Calculated properties

compound & symmetry & case & method & result \\
\hline
HfTaSe$_{4}$ & - & ultrathin sheet, biaxial strain ε$_{∥}$ = -1% & PBE & density of states within about 0.2 eV of the Fermi level 0.347 states/eV per atom; energy relative to the unstrained cell 2.564 meV/atom; mean in-plane stress, positive in tension -0.955 N/m \\
Li$_{2}$NaPb & Fm$\bar{3}$m & - & r2SCAN & density of states within about 0.2 eV of the Fermi level 0.416 states/eV per atom; mean Fermi velocity 6.610 10⁵ m/s \\